Computed values

Task: estimate the DFT (r2SCAN) result for an O atom (bonded to 1 In, 1 Ga and 1 Zn; 2.91 Å from the defect) at an O vacancy holding one H (charge -1; as H on metal; the missing O was bonded to 4 Zn; nearest metals Zn at 1.8 Å, Zn at 1.9 Å, Zn at 2.1 Å, Zn at 2.1 Å and Ga at 3.5 Å) in a-InGaZnO (In:Ga:Zn = 5:1:6) (remark: such values missed their lab check; a learned potential made the glass; it may ionize in a larger cell; metals trap two of the electrons, and in HSE06 such forms are almost never as stable as charge +1).
Answer: quadrupole coupling C_Q of ¹⁷O 5.54 MHz and field-gradient asymmetry η 0.18

Task: estimate the HSE06 (partly with r²SCAN force constants) + T-matrix and Boltzmann transport result for Si-site Y in 3C-silicon carbide (charge state q = 0, spin S = 1/2, defect density 1×10²⁰ cm⁻³) (remark: the same calculation in r2SCAN missed its lab check; leaves out scattering by the defect's spin or reorientation; from a small supercell, whose images affect the defect strongly).
Answer: mean phonon-defect scattering rate (2 THz) 1.9 ns⁻¹, mean phonon-defect scattering rate (3 THz) 70 ns⁻¹, mean phonon-defect scattering rate (4 THz) 290 ns⁻¹, mean phonon-defect scattering rate (6 THz) 99 ns⁻¹, mean phonon-defect scattering rate (8 THz) 110 ns⁻¹ and mean phonon-defect scattering rate (12 THz) 81 ns⁻¹

Task: estimate the LAK on r²SCAN geometries result for an O atom (bonded to 2 In and 1 Zn; 2.08 Å from the defect) at an O vacancy with one H 3.7 Å away (charge -1; as H on metal; the missing O was bonded to 1 In and 2 Zn; the metals nearest to the vacant site are In at 1.7 Å, Zn at 1.8 Å, Zn at 1.9 Å, Zn at 2.5 Å and Zn at 3.2 Å) in amorphous InGaZnO4 of low density (5.24 g/cm³) (remark: such values missed their lab check; a learned potential made the glass; metals trap two of the electrons, and in HSE06 such forms are almost never as stable as charge +1).
Answer: quadrupole coupling C_Q of ¹⁷O 2.77 MHz

Task: estimate the one-shot HSE06 on r²SCAN+rVV10 orbitals and geometries result for a free-standing (0001) film of 7 cation layers cut from wurtzite (P63mc) ZnO (2×2 cell, with 2 × (OH⁻ added on the positive face and H⁺ added on the negative face), doped with 2 N for O and 1 O vacancy per 36 Å² cell, dopants in the outermost cation layer at the polarization's positive face) (remark: not checked against measurements; sensitive to the arrangement of H; the k-mesh can miss a band edge).
Answer: ionisation energy (polarization's positive face) 5.11 eV, ionisation energy (polarization's negative face) 4.92 eV, electron affinity (polarization's positive face) 3.31 eV, electron affinity (polarization's negative face) 3.12 eV and theoretical band gap (counting any surface states) 1.80 eV

Q: What does PBE0-D3(BJ) on r²SCAN+rVV10 geometries give for one He atom in In$_{2}$O$_{3}$ glass (remark: not checked against measurements; a learned potential made the glass; in some cells a lower path may be missing)?
A: The barrier to permeation (highest point of the easiest path through the glass, relative to the free gas, median over 5 cells) is 1.79 eV and the barrier to diffusion (highest point of the easiest path through the glass, relative to the lowest site, median over 5 cells) is 1.50 eV.

Task: estimate the PBEsol on rescaled r²SCAN geometries result for a freestanding nanowire (growth direction [2-1-10], diameter 0.58 nm) of Al$_{3}$Pt$_{2}$ [#164] (7 atoms/cell, cell formula Al$_{4}$Pt$_{3}$, 300 K, I ∥ wire axis) (remark: not checked against measurements; functionals differ widely on its moments).
Answer: ballistic conductance (Fermi level shifted by -0.2 eV) 3.00 G₀, ballistic conductance (Fermi level shifted by -0.1 eV) 4.14 G₀, ballistic conductance (Fermi level shifted by +0.1 eV) 5.36 G₀ and ballistic conductance (Fermi level shifted by +0.2 eV) 4.12 G₀

Task: estimate the DFT (r2SCAN) result for a free-standing 1.11 nm thick (001) film of NiSi [Pnma] (16 atomic layers, both faces Si-terminated and cut 0.59 Å above the next Ni layer, with 5.9 O atoms/nm² adsorbed in an ordered layer on the top face).
Answer: relaxed interlayer spacing (layers 1 and 2 from the top) 0.577 Å, relaxed interlayer spacing (layers 2 and 3 from the top) 0.604 Å and relaxed interlayer spacing (layers 3 and 4 from the top) 0.604 Å

Task: estimate the r²SCAN+rVV10 result for the reaction Ga-O-H* + TiCl4 → Ga-O-TiCl3* + HCl (next cycle's ligand exchange; following O-H* + GaMe3 → O-GaMe2* + CH4 and then O-GaMe2* + H2O → O-GaMe(OH)* + CH4 and then O-GaMe(OH)* + H2O → O-Ga(OH)2* + CH4; the grafted Ga is bonded to one O and one OH of the surface) on (101) surface of α-cristobalite SiO$_{2}$ with 4.9 Q³ silanols per nm² (1.63 nm² supercell) (remark: the starting surface has a lower form).
Answer: zero-point correction to the activation barrier (from the adsorbed state) -0.15 eV, zero-point correction to the transition-state energy (relative to the separated reactants) -0.10 eV, zero-point correction to the adsorption energy before reaction 0.05 eV and zero-point correction to the reaction energy (from the separated reactants to the separated products) -0.11 eV

Q: What does DFT (r2SCAN) give for an O atom (bonded to 2 In and 1 Ga; 1.61 Å from the defect) at interstitial H (charge +1; as a hydroxyl; nearest metals In at 2.6 Å, Zn at 2.7 Å, In at 2.7 Å, Ga at 2.7 Å and In at 3.0 Å) in amorphous In-Ga-Zn oxide (In:Ga:Zn = 2:1:2) (remark: such values missed their lab check; a learned potential made the glass)?
A: The quadrupole coupling C_Q of ¹⁷O is 3.62 MHz and the field-gradient asymmetry η is 0.54.

Task: estimate the r²SCAN molecular dynamics result for one impact of a neutral 25 eV Ne atom on restructured model of amorphous Si$_{3}$N$_{4}$ containing NH$_{2}$ and NH (0° off-normal, 0 K slab, initial line of flight 1.12 Å from N (z = 4.2 Å) and 0.41 Å from Si (z = 5.2 Å), depth z positive into the slab from the outermost host atom) (remark: one trajectory, not a mean; a learned potential made the glass).
Answer: kinetic energy of the projectile (at 147.4 fs) 4.03 eV

Task: estimate the r²SCAN+rVV10 on rescaled rev-vdW-DF2 geometries result for Sn in place of one Si atom 5.1 Å below the Si-terminated C49-TiSi2(021) surface (axes a < c < b) (remark: the same calculation in rev-vdW-DF2 missed its lab check on pure metals; the real surface would probably be partly covered by its own adatoms).
Answer: substitution energy (Sn taken from solid α-Sn, Si returned to solid Si) 1.28 eV

Q: What does HSE06-D3(BJ)//r²SCAN+rVV10 give for the reaction Al(Me2amd)2* + F* + H(Me2amd)(g) → Al(Me2amd)3* + HF(g) (Me2amd = N,N'-dimethylacetamidinate) at a top Al atom (originally bonded to 3 F and 3 O) on fluorinated (0001)-oriented alpha-phase Al$_{2}$O$_{3}$, fluorine areal density 10.2×10¹⁴ cm⁻² (rebuilt surface, 1.37 nm² simulation cell) (remark: not checked against measurements; a state may be metastable; the surface has many rebuilt forms, and lower ones may exist)?
A: The reaction energy of the ligand's uptake is 1.14 eV.